At the MN12-L level, tetragonal NiGeTe$_2$ [P4/nmm] shows an electronic DOS in a window of about ±0.2 eV centered on the Fermi energy of 0.586 states/eV per atom.
At the r²SCAN level, PtPdPb4 [P4/mmm] shows an atomic volume of 25.6 Å3/atom.
According to MACE-MPA-0 (machine-learned potential), NiAg2CuIn2 [P3m1] (-1.5% biaxial strain in the (0001) plane) has an E(ε) − E(0) of 4.106 meV/atom and an average in-plane stress (tensile positive) of -2.596 GPa.
According to r²SCAN, CrAu3 [I4/mmm] has an electronic DOS in a window of about ±0.2 eV centered on the Fermi energy of 0.351 states/eV per atom, a spin polarization ratio near the Fermi energy of 13.42 % and a largest single-site spin moment (m$_{max}$) of 3.935 Bohr magnetons.
At the r²SCAN+SOC level, orthorhombic TiVMo$_2$N$_2$ [Amm2] shows an electronic DOS in a window of about ±0.2 eV centered on the Fermi energy of 0.588 states/eV per atom.
At the HSE06 level, rhombohedral Cd$_6$S$_5$Te [R3] (at 3 gigapascals) shows a cell parameter a of 7.232 Å, a unit-cell edge length c of 20.42 Å, a D$_{calc}$ of 5.183 g/cm^3, an avg. NN distance r$_{NN}$ of 2.532 Å, a minimum first-shell distance around Cd of 2.496 Å and a longest center-to-vertex distance in the Cd coordination polyhedron of 2.751 Å.
According to r²SCAN+rVV10, monoclinic HfPoSe$_4$ [P2/m] has a D$_{calc}$ of 7.049 g/cm^3, an avg. NN distance r$_{NN}$ of 2.718 Å, a cell parameter a of 6.200 Å, a lattice parameter b of 3.885 Å, a unit-cell edge length c of 6.880 Å and an angle β between the conventional lattice vectors a and c of 90.80 deg.
At the PET-MAD-S 1.6 (machine-learned potential) level, tetragonal WMoGeSi$_3$ [P4mm] (biaxial ε$_∥$ = +0.75%, (001) plane) shows an atomic volume of 13.9 Å3/atom.
At the PET-OMat-S (machine-learned potential) level, cubic MgNi$_2$Sb [Fm$\bar{3}$m] shows a lowest q = 0 optical phonon frequency ν$_{opt}$ (minus sign if imaginary) of 101.2 cm^-1.
At the LDA level, 1T-TaS$_2$ (-1.5% axial strain in the [11$\bar{2}$0] direction) shows a calculated electronic band gap of 0.00 eV.
According to HSEsol, rhombohedral LiN$_3$ [R$\bar{3}$m] (+1.12% shear deformation between [0001] and [1$\bar{1}$00]) has a calculated electronic band gap of 4.76 eV.
At the MACE-MPA-0 (machine-learned potential) level, Cu3AlS4 [I-42m] (remark: without LO-TO splitting) shows a maximum zone-center phonon frequency (no LO-TO splitting) of 390 cm^-1.